Computed values

| compound | symmetry | case | method | result | measured |
|---|---|---|---|---|---|
| samarium copper iron oxide SmCu3Fe4O12 | Im-3 | - | r2SCAN+U | incompressibility 209 GPa | - |
| Sr2CaLa2Ti3O12 | P1 | (010) slab | r²SCAN | specific surface energy 1.07 J/m² | - |
| rubidium hafnium sulfide Rb2HfS4 | Pbca | (010) slab | r2SCAN+rVV10 | specific surface energy 0.32 J/m² | - |
| CdZn4Te5 | I-4 | temperature: 300 | Boltzmann equation in the hybrid HSE06 | directionally averaged HSE06 κ_L at room temperature 8.58 W/m·K; phonon thermal conductivity κ_ph in the direction where it is lowest, from the Boltzmann equation with HSE06 at room temperature 8.37 W/m·K; HSE06 Boltzmann-transport lattice thermal conductivity anisotropy (highest/lowest direction) at room temperature 1.04; average phonon linewidth as a percentage of frequency at room temperature from a BTE calculation at the HSE06 level 1.05 %; ratio of coherences' conductivity κ_C to total lattice thermal conductivity at room temperature (Boltzmann equation, HSE06) 1.27 % | - |
| CuNiMnO4 | Imma | - | r2SCAN+U | theoretical band-gap energy 0.81 eV | - |
| titanium indium nitride Ti2InN | P63/mmc | - | r²SCAN | line resistivity at 8 nm linewidth and 300 K (square cross-section, r2SCAN with any spin-orbit coupling correction) 54.0 μΩ cm; Drude relaxation time at room temperature (r2SCAN, with any spin-orbit correction) 12.6 fs; resistivity due to phonon scattering at 77 K, calculated with Ziman's formula 2.90 μΩ cm; Drude plasma frequency from r2SCAN, SOC-corrected where applicable 3.40 eV; d ln ρ_e-ph/dT at room temperature (r2SCAN, SOC-corrected where applicable) 0.424 % per K; resistivity anisotropy ρ_max/ρ_min (r2SCAN, with any spin-orbit correction) 1.09 | - |
| Sr4GeN4 | C2/c | - | r²SCAN | E_f -0.76 eV per atom | - |
| LaPd7Cu5 | Imm2 | - | r²SCAN | mean atomic volume 14.9 A^3/atom | - |
| Tb | R-3m | - | optB86b-vdW | D_calc 8.63 g cm⁻³; formation energy ΔE_cp relative to the most competing phases -16 meV atom⁻¹; N(E_F) 1.25 per eV per atom | Tb (P63/mmc): density 8.23 g/cm³ |
| zinc beryllium oxide ZnBeO2 | I-42d | - | Boltzmann equation in the hybrid HSE06 | ratio of coherences' conductivity κ_C to total lattice thermal conductivity at room temperature (Boltzmann equation, HSE06) 1.00 %; HSE06 Boltzmann-transport lattice thermal conductivity anisotropy (highest/lowest direction) at room temperature 1.16; phonon thermal conductivity κ_ph in the direction where it is lowest, from the Boltzmann equation with HSE06 at room temperature 23.82 W/m·K; average phonon linewidth as a percentage of frequency at room temperature from a BTE calculation at the HSE06 level 0.90 %; directionally averaged HSE06 κ_L at room temperature 26.3 W/m·K | - |
| Ni-Ru compound NiRu3 | P63/mmc | (0001) slab, no spin | r²SCAN | work function φ 5.13 eV | - |
| double perovskite Sr2LuRuO6 | - | - | Boltzmann equation in r2SCAN | relative coherence contribution to the lattice thermal conductivity at room temperature (BTE, r2SCAN) 11.57 %; r2SCAN average phonon linewidth-to-frequency ratio at room temperature 2.7 % | - |
| Na2Te | Fm-3m | - | r²SCAN | E_f -1.13 eV per atom | formation enthalpy -334.7 kJ/mol (cubic, 298 K) |
| barium cerium telluride Ba3CeTe7 | Imm2 | - | r2SCAN+rVV10 | E_f -1.53 eV per atom | - |
| CoAs2O6 | P-31m | - | r2SCAN+U | shear modulus G 86 GPa; Young modulus 221 GPa | - |
| orthorhombic dibarium silicate | Pnma | - | r²SCAN | D_calc 5.44 g cm⁻³; formation energy ΔE_cp relative to the most competing phases -76 meV atom⁻¹; cohesive energy per atom 6.14 eV per atom | density 5.4 g/cm³ |
| Ca-Au-In compound CaAuIn2 | Cmcm | (112) slab | r2SCAN+rVV10 | specific surface energy 0.95 J/m² | - |
| La3BiO6 | R-3 | gap: HSE06, wavelength: 589, thickness: 500 | r2SCAN with independent particles and HSE06's gap | spread of the absorption onset energy E_onset between polarisations 0.32 eV; linear absorption coefficient at a wavelength of 589 nm 0.00 per μm; photovoltaic efficiency limit for an absorber thickness of 500 nm 0.0 %; high-frequency dielectric constant ε_∞ in the independent-particle approximation 4.37; Abbe number 25.2 | - |
| scandium indium sulfide Sc6InS3 | P21/m | (10-2) slab | r²SCAN | specific surface energy 0.98 J/m² | - |
| Pd5Pt5Cu2 | C2/m | - | r²SCAN | E_f -0.08 eV per atom | - |
| ordered BeTe0.5Se0.5 | I-42d | temperature: 300, mass of: Be, mass: 40.0 | Boltzmann equation in r2SCAN+rVV10, with Be's mass set to 40 | coherence fraction κ_C/(κ_P + κ_C) at room temperature from r2SCAN BTE calculations with one element's mass modified 0.90 %; r2SCAN BTE 4ph share of heat-carrying phonon scattering at room temperature with mass substitution on one element 6.4 %; mean free path above which phonons carry half of the heat at room temperature (Boltzmann transport equation, r²SCAN, altered mass for one element) 147.9 nm; κ_ph,a (300 K, r2SCAN BTE, modified mass for one atomic species) 29.75 W/m·K; b-axis lattice thermal conductivity at room temperature (BTE, r2SCAN) with the atomic mass of one element changed 29.75 W/m·K; c-axis lattice thermal conductivity at room temperature from the Boltzmann transport equation in r2SCAN with the atomic mass of one element altered 28.99 W/m·K | - |
| IrGeAs | P21/c | - | r²SCAN | incompressibility 167 GPa | - |
| LaNi2AsN | Cmcm | - | r²SCAN | ρ_ph(300 K) along the best-conducting direction (r2SCAN, SOC-corrected where applicable) 34.31 μΩ cm | - |
| La4O4TeS2 | Amm2 | - | r²SCAN | E_f -3.07 eV per atom | - |